Calculated properties

Q: What does r²SCAN give for La3SbO3 [C2/m]?
A: The wavenumber of the most intense infrared band is 286 cm^-1, the band strength A of the most intense IR absorption is 2053 km/mol, the combined IR intensity of all vibrational modes is 7744 km/mol and the maximum polar LO phonon wavenumber is 520 cm^-1.

Q: What does HSE06 give for HfTeSe$_4$ [C2/m]?
A: The high-frequency dielectric constant is 13.4, the index of refraction is 3.66, the linear birefringence is 1.528, the normal-incidence reflectivity from ε$_∞$ is 0.326 and the electronic dipole polarizability is 30.8 Å³ per formula unit.

Task: estimate the r2SCAN+rVV10 result for Zn$_2$CdSe$_3$ [Cc].
Answer: dω_max/dP 6.8 cm-1/GPa, Grüneisen parameter of the highest-frequency mode 1.90, minimum mode Grüneisen parameter γ$_{min}$ (ω ≥ 50 cm-1) -1.7 and bulk modulus (K) 63 GPa

Task: estimate the r2SCAN+U result for serrabrancaite (MnPO$_4$·H$_2$O) (remark: without LO-TO splitting).
Answer: ω$_{max}$(Γ) 3320 cm^-1

Task: estimate the HSE06 with spin–orbit coupling result for free carriers (electrons) in LaOS [Cmce].
Answer: largest ratio of power factor to scattering time at 300 K 59 ×10¹⁰ W/(m K² s), largest ratio of power factor to scattering time at 600 K 110 ×10¹⁰ W/(m K² s) and largest ratio of power factor to scattering time at 900 K 130 ×10¹⁰ W/(m K² s)

Q: What does HSE06 with spin–orbit coupling give for free carriers (electrons) in SnHPO$_3$ (tin(II) phosphite) [Cc]?
A: The Seebeck coefficient at 600 K and a carrier concentration of 1e+18 cm⁻³ is -749 uV/K, the Seebeck coefficient at 600 K and a carrier concentration of 1e+19 cm⁻³ is -551 uV/K, the Seebeck coefficient at 600 K and a carrier concentration of 1e+20 cm⁻³ is -354 uV/K and the Seebeck coefficient at 600 K and a carrier concentration of 1e+21 cm⁻³ is -165 uV/K.

Q: What does PBEsol+U give for Fe$_2$P$_2$O$_7$ (iron(II) pyrophosphate) [P$\bar{1}$] (remark: without LO-TO splitting)?
A: The ω$_{max}$(Γ) is 1083 cm^-1.

Q: What does r2SCAN+U give for InCr2VO6 [R3]?
A: The per cent change in a-axis length for a unit-cell volume change of 1 per cent is 0.28 and the % change in c per 1% change in cell volume is 0.44.